Calculated properties

orthorhombic Ir2In2B (space group Immm) / r²SCAN / longest Ir bond length in the first coordination shell: 2.121 Å
orthorhombic Fr2Na6Te3Se (space group Fmm2) / r²SCAN / ε(0): 8.2